Calculated properties

| Formula | Space group | Case | Functional | Remark | Result | lab value |
|---|---|---|---|---|---|---|
| MgTe | R-3m | sheet, 2 layers | HSE06+D3 | - | mean distance to the nearest neighbour 2.778 Å; height between the outermost atoms 10.84 Å; mean spacing of the layers 7.170 Å | - |
| Ir$_5$Co | P$\bar{6}$2m, no. 189 | (10$\bar{1}$0) face, film thickness 16.1 Å | rMS-RPBEl | not the ground state | magnetic moment 0.3 μB/atom | - |
| Sc$_3$Hf$_2$N$_4$ | C2/m, no. 12 | - | r2SCAN meta-GGA | - | lattice constant a 10.62 Å; lattice constant b 3.217 Å; lattice constant c 7.820 Å; density 7.888 g/cm³; mean distance to the nearest neighbour 2.195 Å; β of the conventional cell 120.4 ° | - |
| TiIrO$_4$ | Pmn2$_1$, no. 31 | (0 1 0) face, film thickness 9.1 Å | HSE06 hybrid DFT | doubtful: it includes the strain energy of another functional's geometry | surface energy 0.9 J/m2 | - |
| CoPtSi | F$\bar{4}$3m, no. 216 | (1 1 0) face, film thickness 9.6 Å | GGA-PBEsol | - | mean distance to the nearest neighbour 2.336 Å; distance between the film's outermost nuclei 7.761 Å; shortest distance between two atoms 2.293 Å | - |
| Tl2InTiCl6 | R-3 | - | r2SCAN meta-GGA | - | largest spin moment on one atom 0.872 μB | - |
| CdZn$_2$STe$_2$ | C222, no. 21 | - | HSE06 hybrid DFT | - | calculated widest gap near the Fermi level 0.633 eV; calculated gap between filled and empty levels 0.633 eV | - |
| Zr$_3$Ti$_2$NbN$_6$ | P3m1, no. 156 | vanadium substituting for niobium, on 1 of 4 sublattice sites | v2-sregTM | - | density of states within about 0.4 eV of the Fermi level 0.387 states/eV per atom; spin polarisation near the Fermi level 1.74 %; net spin moment of the cell 1.155 μB; largest spin moment on one atom 1.506 μB | - |
| Hf$_3$TaNi$_2$ | Fmm2, no. 42 | neutral hafnium vacancy (VHf) (next to 7 Hf, 4 Ni and 4 Ta), 36-atom simulation cell | GGA-PBEsol | - | density of states within about 0.4 eV of the Fermi level 0.954 states/eV per atom | - |
| Cs$_2$KMoF$_6$ | Fm$\bar{3}$m, no. 225 | barium substituting for cesium (BaCs), on 1 of 6 sublattice sites | GGA-PBEsol | - | substitution energy 0.7 eV | - |
| Zr$_2$TiN | Immm, no. 71 | (0 1 0) face, film thickness 8.1 Å | r2SCAN meta-GGA | - | work function 3.3 eV | - |
| YAgAl4Ge2 | R-3m | (10-10) surface, 6.1 Å film | GGA-PBEsol | - | surface energy 1.3 J/m2 | - |
| Ag3SbS2Se2 | C2 | Te substituting for S, 1 in 8 | BLYP | - | calculated widest gap near the Fermi level 0.749 eV; calculated gap between filled and empty levels 0.100 eV | - |
| CsNa$_4$LiBi$_2$ | P3m1, no. 156 | - | PET-MAD-S 1.6+D3(BJ) (machine-learned potential) | - | shear modulus (Hill average) 8.70 GPa; Young's modulus (Hill average) 21.75 GPa; elastic constant C11 33.18 GPa; elastic constant C12 13.91 GPa; elastic constant C13 2.30 GPa; elastic constant C33 29.45 GPa | - |
| FeAuSb$_4$ | P2$_1$/c, no. 14 | (0 1 0) face, film thickness 12.8 Å | HSE06 hybrid DFT | - | magnetic moment 0.3 μB/atom | - |
| Sc$_4$TiIn$_5$ | P4/mmm, no. 123 | - | GGA-PBEsol | - | lowest optical phonon at the zone centre (negative if imaginary) 47.56 cm⁻¹ | - |
| Mn$_2$Fe$_4$CoNi$_2$Pd$_3$ | Pmm2, no. 25 | - | PET-OMat-S (machine-learned potential) | - | bulk modulus 152 GPa | - |
| Na$_2$AcYS$_4$ | P2/m, no. 10 | arsenic substituting for sulfur (AsS) (next to 2 Ac, 3 Na and 1 Y), on 1 of 16 sublattice sites | r2SCAN+D3(BJ)-ATM | - | net spin moment of the cell 1 μB | - |
| Mn$_2$RuC$_6$N$_6$ | P$\bar{3}$1m, no. 162 | neutral hydrogen interstitial (H$_{\mathrm{i}}$), 30-atom supercell, referenced to the pure elements | r2SCAN+rVV10 | doubtful: it includes the strain energy of another functional's geometry | formation energy 1.3 eV | - |
| CaYIr$_2$Ga | Imm2, no. 44 | (1 0 0) face, film thickness 10.1 Å | r2SCAN meta-GGA | - | density of states within about 0.2 eV of the Fermi level 0.445 states/eV per atom | - |
| CrGa2Sb2 | Ibam | (010) surface, 5.8 Å film | GGA-PBEsol | doubtful | spin polarisation near the Fermi level 49.39 % | - |
| GeSi$_4$ | I$\bar{4}$m2, no. 119 | neutral silicon vacancy (VSi) (site 1 of 5), 50-atom supercell, Si-rich conditions | GGA-PBEsol | doubtful: a label or description may not fit the structure that was computed | formation energy 3.2 eV | - |
| Fe$_2$CuAl$_3$ | P4/mmm, no. 123 | - | MACE-MPA-0 (machine-learned potential) | - | bulk modulus 147 GPa | - |
| CoI3 | R-3 | - | GW (G0W0 from r2SCAN) | - | calculated band gap 2.0 eV | - |
| CsPSSe$_2$ | Immm, no. 71 | - | GGA-PBEsol | - | shear modulus (Hill average) 4.92 GPa; Young's modulus (Hill average) 12.36 GPa; Poisson's ratio (Hill average) 0.258; longitudinal speed of sound in a polycrystal 2.019 km/s; transverse speed of sound in a polycrystal 1.154 km/s | - |
| VNi$_2$Al | P4/mmm, no. 123 | - | SG4 | - | calculated band gap 0.0 eV | VNi2Al (Heusler, Fm-3m): band gap 0 eV (a metal, no gap) |
| caesium hexachloroplumbate(IV) | P$\bar{3}$, no. 147 | neutral oxygen interstitial (O$_{\mathrm{i}}$), 27-atom simulation cell | evGW0@r2SCAN | - | calculated widest gap near the Fermi level 3.365 eV; calculated gap between filled and empty levels 2.703 eV | - |
| Ca$_2$Cu$_4$Si$_3$P | P4mm, no. 99 | selenium substituting for phosphorus (SeP), on 1 of 4 sublattice sites | r2SCAN meta-GGA | - | density of states within about 0.4 eV of the Fermi level 0.239 states/eV per atom | - |
| LiSrP | Pnma | - | PET-OMAD-S (machine-learned potential) | - | elastic Debye temperature 353.0 K | - |
| VTaO$_4$ | C2/m, no. 12 | neutral antisite tantalum on the vanadium sublattice (Ta$_{\mathrm{V}}$), 36-atom simulation cell | r2SCAN meta-GGA | - | mean outward shift of the defect site's first shell of neighbours -0.037 Å; largest shift of a host atom 0.117 Å | - |
| MgZn2WO6 | R3 | Al substituting for Zn (3-fold site), 1 in 8 | r2SCAN+D3(BJ) | - | substitution energy -2.6 eV | - |
| Ca$_2$YPt$_9$ | C2/m, no. 12 | - | r2SCAN+D3(BJ) | - | density of states within about 0.4 eV of the Fermi level 0.584 states/eV per atom | - |